{"formula": "KNaCa2I2Br4", "sg": "No. 38", "xc": "SevenNet-0 (machine-learned potential)", "energy of formation [eV/atom]": -1.88}
{"formula": "MgPbSn2Te4", "sg": "No. 10", "case": "(001) biaxial strain, ε = +1.5%", "xc": "SCAN", "energy relative to the unstrained cell [meV/atom]": 2.789, "mean in-plane stress, positive in tension [GPa]": 0.960}
{"formula": "Ca3Ag2Si", "sg": "P4/mmm", "xc": "MACE-MPA-0 (machine-learned potential)", "elastic constant C44 [GPa]": 27.05, "Poisson's ratio (Hill average)": 0.283, "longitudinal speed of sound in a polycrystal [km/s]": 3.905, "transverse speed of sound in a polycrystal [km/s]": 2.147, "elastic Debye temperature [K]": 244.6}
{"formula": "Zn2SnGeSb4", "sg": "I-4", "xc": "r²SCAN", "lowest optical phonon at the zone centre (negative if imaginary) [cm⁻¹]": 51.68}
{"formula": "Ga4AsPSb2", "sg": "No. 82", "xc": "SCAN+rVV10", "volume [Å³/atom]": 24.6}
{"formula": "BiAsTe", "sg": "No. 12", "case": "1 GPa", "xc": "LDA (VWN)", "theoretical band gap [eV]": 0.00}
{"formula": "Pt2AuCu3", "sg": "No. 123", "xc": "r²SCAN", "remark": "doubtful: the average over energy may be far from the value at the Fermi level itself, and can even change the other way", "density of states within about 0.2 eV of the Fermi level [states/eV per atom]": 0.329}
{"formula": "ZnN6", "sg": "No. 14", "case": "under uniaxial strain of +1.5% in the [010] direction", "xc": "HSE06+D3(BJ)", "theoretical band gap [eV]": 4.98}
{"formula": "CsSrH2F", "sg": "No. 123", "case": "1 GPa", "xc": "LDA", "lowest optical phonon at the zone centre (negative if imaginary) [cm⁻¹]": 24.13, "mean electronic relative permittivity": 3.243, "long-wavelength refractive index (mean over directions)": 1.801, "birefringence (extraordinary less ordinary index)": -0.007}
{"formula": "Lu2PbI2", "sg": "No. 166", "case": "(0001) biaxial strain, ε = -0.75%", "xc": "HSE06+D3(BJ)", "theoretical smallest direct gap [eV]": 0.986, "energy relative to the unstrained cell [meV/atom]": 0.966, "mean in-plane stress, positive in tension [GPa]": -0.613}
{"formula": "KHIBr", "sg": "No. 186", "xc": "HSE06+BSE", "binding energy of the lowest direct exciton [eV]": 1.331, "energy of the lowest bright exciton [eV]": 4.071, "refractive index at 589 nm with excitons": 1.896}
{"formula": "InAlSe3", "sg": "No. 161", "xc": "GGA-PBEsol", "energy of formation [eV/atom]": -0.62}
{"formula": "K2BaTa2O7", "sg": "No. 139", "xc": "HSE03", "theoretical band gap [eV]": 3.23}
{"formula": "In2S2Te", "sg": "No. 109", "xc": "GGA-PBEsol", "static permittivity": 9.0}
{"formula": "magnesium hexafluoroantimonate (MgSb2F12)", "sg": "No. 2", "xc": "HSE06+D3(BJ)", "bulk modulus [GPa]": 19}
{"formula": "Rb2AlH5", "sg": "No. 123", "xc": "HSE06", "elastic Debye temperature [K]": 314.1}